Computed values

## Y2PdAg [Fm-3m]
r²SCAN results
remark: without LO-TO splitting
top zone-centre optical mode: 164 1/cm

## SrLaPd2Sb2 [P-3m1]
r²SCAN results
mean density of states in a window of roughly ±0.2 eV centred on EF: 0.281 states/eV per atom

## Cr2InB2 [Cmmm], +4.5% axial strain along [010] at fixed cross-section
r2SCAN+rVV10 results
calculated bandgap: 0.00 eV

## Ti5WAu2 [P-4m2]
PBEsol results
resistivity ρ at 300 K: 47.7 micro-ohm cm

## MgZnO2 [P4/nmm], -3% biaxial strain in the (001) plane
PET-OMat-S (machine-learned potential) results
V/N: 9.7 Å3/atom

## CuPt-ordered Ga2AsSb [R3m]
r²SCAN results
density ρ: 5.401 g/cm³
average nearest-neighbor distance ⟨dNN⟩: 2.509 angstrom
unit-cell edge length a: 4.180 angstrom
lattice parameter c: 20.49 angstrom
mean distance between the gallium site and the 4 closest atoms: 2.561 angstrom

## CuAlS2 [P3m1]
PBEsol results
max. Γ phonon freq. (computed cell): 512.8 1/cm

## Mg3SnS4 [P4/mmm], shear strain of +1.8% between the [100] and [001] directions
PBEsol results
mean density of states in a window of roughly ±0.2 eV centred on EF: 0.023 states/eV per atom
E_strain: 0.671 meV/atom
shear stress component: 0.619 GPa

## K2PdO2 [Cmc2_1]
HSE06 results
V/N: 16.6 Å3/atom

## CaScTeSe [R3m]
PET-OMat-S (machine-learned potential) results
V/N: 25.8 Å3/atom

## L21 YAg2In
r²SCAN results
mean density of states in a window of roughly ±0.2 eV centred on EF: 0.326 states/eV per atom
mean Fermi velocity ⟨vF⟩: 7.681 10⁵ m/s
Drude plasma energy ħω_p averaged over directions: 4.857 eV
ρ0λ averaged over transport directions: 16.55 10⁻¹⁶ Ω m²

## HfZrC [P3m1]
GAM results
c13: 58.64 GPa
c33: 270.0 GPa
c44: 30.02 GPa
Drude plasma energy ħω_p averaged over directions: 3.568 eV
basal-plane Drude plasma energy ħω_p: 4.057 eV
c-axis Drude plasma frequency: 2.298 eV

## Sr2AuSb [Fm-3m]
r²SCAN results
unit-cell edge length a: 7.889 angstrom
density ρ: 6.683 g/cm³
average nearest-neighbor distance ⟨dNN⟩: 3.416 angstrom

## TiNbSi3C5 [P3m1]
v2-sregTM results
mean density of states in a window of roughly ±0.2 eV centred on EF: 0.419 states/eV per atom

## FePb [P6/mmm]
r²SCAN results
V/N: 20.6 Å3/atom

## ZnTaNO2 [I4/mcm]
BLYP results
remark: doubtful: it includes the strain energy of another functional's geometry
formation energy: -1.43 eV per atom

## SrMg2P2 [P-3m1]
r²SCAN results
lowest optical-branch frequency at the BZ center (negative for an imaginary mode): 129.8 1/cm
mean κ_lat (T = 300 K): 7.644 W m⁻¹ K⁻¹
lattice thermal conductivity perpendicular to the c axis at room temperature: 8.321 W m⁻¹ K⁻¹
c-axis phonon thermal conductivity κph at room temperature: 6.291 W m⁻¹ K⁻¹
direction-averaged lattice contribution to the thermal conductivity at room temperature with every element isotopically pure: 7.758 W m⁻¹ K⁻¹

## CdGaPSe [R3m]
PBEsol results
hole effective mass mh* harmonically averaged over directions: 0.154 mₑ
Voigt–Reuss–Hill shear modulus: 29.80 GPa
Hill-averaged Young's modulus: 77.69 GPa
c11: 105.9 GPa
c12: 40.34 GPa

## Cs2NaAsBr6 [Fm-3m]
WC results
calculated bandgap: 2.38 eV

## Nb2VRh [P4/mmm]
HSE06 results
calculated bandgap: 0.00 eV

## In4Bi3P [P-43m]
PBEsol results
V/N: 34.4 Å3/atom

## Pd2AuIn [P4/mmm]
AM05 results
formation energy: -0.45 eV per atom

## Ga2AlP3 [C222]
PBEsol results
remark: without LO-TO splitting
top zone-centre optical mode: 444 1/cm

## BiPO4 [Cmcm]
PBEsol results
Voigt–Reuss–Hill shear modulus: 34.39 GPa
Hill-averaged Young's modulus: 90.63 GPa
Poisson's ratio (Hill): 0.318
longitudinal sound velocity vl (polycrystalline): 4.511 km/s
polycrystalline transverse sound velocity: 2.332 km/s